DFT results

We ran the study of a defect (r2SCAN+rVV10, along one configuration coordinate) on a cobalt-on-indium substitution (Co$_\text{In}$) in CdInPS (R3m, rhombohedral) and found that its full width at half height of the defect luminescence band at 300 K is 0.24 eV and its Huang-Rhys factor of the defect is 5.7.

We ran r2SCAN+rVV10 on a neutral barium vacancy (V$_\text{Ba}$) in Ba-Au-Bi compound Ba$_{2}$AuBi (Fm-3m, cubic) (Ba-rich) and found that its energy of formation is 3.5 eV.